First-principles data

crystal & method & remark & log10(k$_{d}$/s⁻¹) for desorption at 200 °C & log10(k$_{d}$/s⁻¹) for desorption at 300 °C & log10(k$_{d}$/s⁻¹) for desorption at 400 °C \\
\hline
atomic fluorine adsorbed on ruthenium (0001) & detailed balance with unit sticking on optB88-vdW//rev-vdW-DF2 & the same calculation in rev-vdW-DF2 missed its lab check on binding energies & -30.5 & -22.7 & -17.2 \\